crystal; system; theory; d̄(N–host), ninth layer [Å]
clean Si(001)-2×1, with its top two layers of Ge; neutral N atom on Si's site, 2.36 nm² cell; r²SCAN+rVV10; 1.84